DFT results

| crystal | space group | system | experiment | method | remark | ρ(300 K) [μΩ·cm] |
|---|---|---|---|---|---|---|
| PdNiGa2 | P4/mmm | - | - | PBEsol | - | 24 |
| tetragonal BaPtSn3 | I4mm | - | - | PBEsol | - | 21 |
| orthorhombic PtIrNi2Al4 | Pmm2 | - | - | r²SCAN | - | 11 |
| orthorhombic Sc3TiN4 | Cmmm | - | - | PBEsol | - | 13 |
| tetragonal Zr2CN | I41/amd | fixed Ti2CN cell | - | r²SCAN | - | 6 |
| tetragonal HfRh2Zn | P4/mmm | - | - | r²SCAN | - | 13 |
| orthorhombic W3V | Cmcm | - | - | PBEsol | - | 5 |
| Ag5In | R32 | - | - | r²SCAN | - | 5 |
| orthorhombic Zr3In | Pmmm | - | - | PBEsol | - | 51 |
| cubic zirconium monosilicide | Fm-3m | - | ZrSi (orthorhombic): resistivity 49.4 μΩ cm | r²SCAN | - | 32 |
| GeSi2C2Sn | P3m1 | +1.8% shear strain between [1-100] and [11-20] | - | PBEsol | doubtful: the k-mesh, or the interpolation on it, may be too coarse | 33 |
| Mg6LaSc | P4/mmm | - | - | PBEsol | - | 23 |
| tetragonal TaZr2C3 | P4/nmm | - | - | r²SCAN | - | 44 |
| hexagonal YPt6B2 | P6/mmm | fixed CaPt6B2 cell | - | PBEsol | - | 8 |
| orthorhombic WNbSiN | Pmm2 | - | - | r²SCAN | - | 29 |
| MoPtZn | P4mm | - | - | PBEsol | - | 25 |